DFT results

hexagonal Co3Be4B2 [P-62m], spin-orbit: if heavy by r2SCAN with the coupling to phonons => Sommerfeld coefficient γ in r2SCAN, with any correction for spin-orbit coupling 7.72 mJ/(mol K²)